Calculations on Ge on Hf's site near the interface of monoclinic HfO2(001) on amorphous SiO2 (interface 2 + 0.5 Å into m-HfO2, 7 oxygen neighbours) with DFT-HSE06 (remark: one site in one model; a metastable level; this method missed its lab check) yield a thermodynamic transition level ε(0/-1) referenced to the valence band maximum of monoclinic HfO2 of 4.58 eV, a (0/-1) charge transition level below the CBM of monoclinic HfO2 of 1.10 eV, a Fermi level above the amorphous SiO2 VBM at which charge states 0 and -1 have equal formation energy of 5.19 eV, a depth of the (0/-1) defect level below the conduction band edge of amorphous SiO2 of 2.28 eV, a thermodynamic transition level ε(-1/-2) referenced to the valence band maximum of monoclinic HfO2 of 3.77 eV and a (-1/-2) charge transition level below the CBM of monoclinic HfO2 of 1.91 eV.